DFT results

r²SCAN gives Ti2WC3 [C2/m] a titanium 3d occupation number per atom of 2.7, an EF-referenced center of mass of the occupied Ti 3d partial DOS of -3.97 eV, a tungsten 5d occupation number per atom of 4.6, a carbon 2p occupation number per atom of 3.4 and an EF-referenced center of mass of the occupied C 2p partial DOS of -4.37 eV.
r²SCAN+rVV10 gives rubidium barium cadmium arsenide (Rb2BaCdAs2) [Pmc2_1] an arsenic 4s occupation number per atom of 1.8, a VBM-referenced center of mass of the occupied As 4s partial DOS of -9.30 eV, an arsenic 4p occupation number per atom of 4.8 and a VBM-referenced center of mass of the occupied As 4p partial DOS of -1.11 eV.